Si(001)-2×1 surface without adsorbates, band of the scissor of SiH2 bonded to C and Ge (one mode per cell) at the reacting site after the step SiH3CH3(g) → SiH2CH3* + H* (at the two atoms of one dimer (bare Si and bare Ge)), 2.4 nm² cell / r²SCAN+rVV10 (remark: the product may have lower forms) / harmonic vibrational frequency: 936 cm-1 / ν̃_harm with H replaced by ²H: 690 cm-1
α-cristobalite SiO2(101) slab bearing 4.9 NH2 per square nanometer of surface, band of the N-H stretch of NH2 bonded to Hf and Si (the higher in wavenumber of 2 such; one mode per cell) at the reacting site after the step N-H* + HfCl4 → N-HfCl3* + HCl, 1.6 nm² cell / DFT (PBEsol) (remark: such values missed their lab check in r2SCAN+rVV10; one of several forms of this termination; the product may have lower forms) / harmonic vibrational frequency: 3429 cm-1